r²SCAN run on Y5SeS4 in C2/m finished: imaginary part of the interband dielectric function at 0.5 eV = 64, imaginary part of the interband dielectric function at 0.75 eV = 20, imaginary part of the interband dielectric function at 1 eV = 8.5, imaginary part of the interband dielectric function at 1.25 eV = 4.9, imaginary part of the interband dielectric function at 1.5 eV = 3.1, imaginary part of the interband dielectric function at 2 eV = 1.9